formula, space group, system, functional, result
Ba2CuFeO3S, "P4/nmm, #129", -2.4% biaxial strain in the (100) plane, MACE-MPA-0 (machine-learned potential), atomic volume 16.5 Å^3/atom
BaNiS3, "P63/mmc, #194", on the lattice of BaPdS3, PBEsol+DMFT, maximum dynamically screened moment of a d shell in the paramagnetic state 0.050 Bohr magnetons; largest unscreened (instantaneous) d-shell local moment 1.109 Bohr magnetons